{"formula": "FeNiB2", "sg": "Pmc21", "case": "(010) facet, t_film = 7.9 Å", "xc": "r2SCAN meta-GGA", "remark": "doubtful", "electron work function [eV]": 5.2}
{"formula": "Ga2TeSe", "case": "Sb substitutional on Te in a sheet, 11.1% Sb-doped, at an in-plane biaxial strain of +0.5%", "xc": "WC", "remark": "doubtful", "electron work function [eV]": 5.6}